ordered GaSe0.75S0.25 (Cm) by SCAN -> harmonic mean of the directional hole effective masses 0.348 m₀
MgCdGe2O4 (Pmm2) by TASK -> harmonic mean of the directional hole effective masses 0.988 m₀, median of the energy distribution of optical transitions 4.962 eV